Calculated properties

r²SCAN molecular dynamics gives one impact of a neutral 6.8 eV Xe atom on pristine platinum (111) surface (projectile launched 45° from the normal, aimed to miss one top-layer platinum atom by 1.69 Å and another by 0.41 Å, 0 K substrate) (remark: one trajectory, not a mean) a maximum xenon penetration past the outermost surface atom (negative if short of it) of -2.01 Å, a projectile–Pt d_min over the whole run of 2.21 Å and a max. recoil KE of any Pt slab atom of 1.05 eV.